Q: What does vdW-DF2 give for TiF4/(2×2)-O/Ru(0001) with a quarter monolayer of hcp-site O (not dissociated, surface concentration 0.99E14 cm-2) (remark: a bond of the surface opens)?
A: The shortest bond from adsorbate Ti to surface O is 1.87 Å.